Simulation summary

Task: estimate the r2SCAN result for O substituting for N (site 4 of 6) in Hf3Ta2NbN6 in P3m1 (1 in 24).
Answer: a 3.034 Å, c lattice constant 16.69 Å, doped-site bond distance d_avg, averaged over the 6 nearest neighbours 2.283 Å and change in average atomic volume 0.107 %

Q: What does PBEsol give for Cd substituting for Ga in VRh3Ga2 in P4/mmm (1 in 8)?
A: The substitution energy E_sub is 1.37 eV.

Q: What does HSE06 give for InGa2Al2BAs6 in Cm?
A: The atomic volume is 22.0 Å³/atom.

Q: What does r2SCAN+rVV10 give for Ni5Cu6 intermetallic in C2/m?
A: The calculated bandgap energy is 0.00 eV.

Task: estimate the mBEEF result for a neutral Ti-on-Si antisite defect in titanium cobalt silicide TiCoSi in P4/nmm (cell size N_atoms = 24).
Answer: near-Fermi-level density of states (DOS, window half-width ≈ 0.4 eV) 0.674 states/eV per atom

Task: estimate the PBEsol result for MgLaGa2Al in I-4m2.
Answer: near-Fermi-level density of states (DOS, window half-width ≈ 0.4 eV) 0.437 states/eV per atom

Task: estimate the HSE12s result for yttrium(III) telluride (Y2Te3) in Fddd.
Answer: calculated widest DOS gap near the Fermi level EF 1.269 eV and calculated electronic gap between occupied and empty levels 1.269 eV

Task: estimate the r2SCAN result for a Sb-for-Cd substitution in magnesium cadmium zinc selenide Mg2CdZnSe4 in P3m1 (1 in every 4 substituted).
Answer: substitution energy E_sub 3.01 eV

Q: What does r2SCAN give for a neutral vacancy on the Ga sublattice (site 3 of 3) in Sr2PtPd3Ga4 intermetallic in P-4m2 (cell size N_atoms = 30)?
A: The near-Fermi-level density of states (DOS, window half-width ≈ 0.4 eV) is 0.438 states/eV per atom.

Task: estimate the HSE06 result for a thin film exposing the (101) face of Sc3PdGa2 intermetallic (t_film ≈ 9 Å, surface ∥ parent {310}_cubic).
Answer: work function 3.61 eV

Q: What does PBEsol give for LaPdSi in I41md?
A: The elastic modulus C33 is 165.7 GPa, the elastic modulus C44 is 27.00 GPa, the ν_VRH is 0.364, the polycrystalline longitudinal sound velocity is 4.551 km s⁻¹, the polycrystalline shear wave velocity is 2.106 km s⁻¹ and the Debye characteristic temperature from elastic data is 253.3 K.

Task: estimate the HSE06 result for a neutral Co vacancy in Co3Cu3Te8 in R-3m (28-atom cell, from the pure elements) (remark: doubtful: it includes the strain energy of another functional's geometry).
Answer: E_form 1.89 eV